[optB88-vdW] Ti₂AlN (space group No. 160): DOS near E_F (about ±0.4 eV) = 0.470 states/eV per atom
[r2SCAN+D3(BJ)] YAuSi (space group No. 186): DOS near E_F (about ±0.4 eV) = 0.381 states/eV per atom
[LDA] ordered ZrNBr₀.₂₅Cl₀.₂₅I₀.₅ (space group No. 42) (remark: doubtful: it includes the strain energy of another functional's geometry): formation energy referenced to the Pmm2 phases of Zr₂N₂BrI and Zr₂N₂ClI = 0.219 meV atom⁻¹
[SCAN] Pb5CdS6 (space group C2/m), (100) surface, 10.1 Å film (remark: doubtful: it includes the strain energy of another functional's geometry): surface energy σ = 0.51 J/m²
[r2SCAN+rVV10] Sc5Co (space group C2/m), (100) surface, 10.1 Å film: DOS near E_F (about ±0.2 eV) = 1.281 states/eV per atom
[r2SCAN+D3(BJ)] ordered Hf₀.₂Ti₀.₈Te₂ (space group No. 164), As_Te center (site 5 of 5), 1 in 30: a-axis lattice constant = 3.819 Å, c-axis lattice parameter = 32.60 Å, mean dopant-site bond length (CN = 3) = 2.514 Å, lattice volume change on a per-atom basis = -0.937 %
[PBEsol+D3(BJ)] MgInF₅ (space group No. 15), neutral Mgᵢ center, 28-atom cell: computed maximum bandgap in the neighbourhood of the Fermi energy = 2.473 eV, computed E_gap (HOMO-LUMO) = 2.473 eV
[r²SCAN] Sc4TiAs5, (100) film, about 8 Å thick ({310} on the underlying cubic axes), with Mg for the outermost Sc: DOS near E_F (about ±0.2 eV) = 0.127 states/eV per atom
[HSE] Ti₃Ru₈Al₅ (space group No. 107): DOS near E_F (about ±0.4 eV) = 0.486 states/eV per atom
[optPBE-vdW] TaNb₇N₅ (space group No. 38), neutral V_Nb center (site 3 of 4), 26-atom cell: DOS near E_F (about ±0.4 eV) = 0.514 states/eV per atom
[r²SCAN] Ba₃Ag₄Sn₂ (space group No. 12) (remark: without LO-TO splitting): highest optical phonon frequency at Γ = 164 cm^-1
[LDA] NiSi2 (space group Fm-3m), Mn substituting for Si, 1 in 16: DOS near E_F (about ±0.4 eV) = 0.290 states/eV per atom, spin polarization near the Fermi level = -1.36 %, total magnetization of the cell = 4.063 μ_B, highest spin moment of any atom = 3.600 μ_B
[TASK] YNi₄Sb₂ (space group No. 136): DOS near E_F (about ±0.4 eV) = 0.700 states/eV per atom
[HSE] BaCa₂MgSi₂O₈ (space group No. 147), Fe_Si center, 1 in 6: computed E_gap (HOMO-LUMO) = 1.512 eV, total magnetization of the cell = 4 μ_B, highest spin moment of any atom = 3.339 μ_B
[EAM (force field)] L12 AgCu₃ (remark: without LO-TO splitting): highest optical phonon frequency at Γ = 233 cm^-1
[PET-OMat-S (machine-learned potential)] Ca₃Cu₄Si₂ (space group No. 12), (010) face, 4.0 Å film: surface energy σ = 0.91 J/m²
[MACE-MPA-0 (machine-learned potential)] Ba2SrPb2Nb4O15 (space group P3m1) (remark: doubtful: the cell and its end members may not have kept one structure): formation energy referenced to the P3m1 phases of Ba₃Pb₂Nb₄O₁₅ and Sr₃Pb₂Nb₄O₁₅ = -0.387 meV atom⁻¹
[r²SCAN] B2 iron monosilicide: DOS near E_F (about ±0.4 eV) = 0.455 states/eV per atom
[GGA-PBEsol] Sr₂ScBiO₆ (space group No. 14), (010) face, 5.8 Å film: ionization energy = 5.11 eV
[r²SCAN] Y₂PdGa₇ (space group No. 115), neutral V_Y center, 30-atom cell, from the pure elements: E_f = 2.85 eV
[HSE] Pt₂B, (101̄1)-cut slab, about 10 Å thick, with Au for the outermost Pt: WF = 5.18 eV
[r2SCAN+D3(BJ)-ATM] Mg₂ZnN₂ (space group No. 139), (110) face, 6.6 Å film: surface energy σ = 0.88 J/m²
[HSEsol] CaAg₂In (space group No. 225), (110) face, 9.8 Å film: DOS near E_F (about ±0.2 eV) = 0.431 states/eV per atom
[GGA-PBEsol] NdRh₂P₂ (space group No. 129), (100) face, 4.1 Å film: WF = 3.94 eV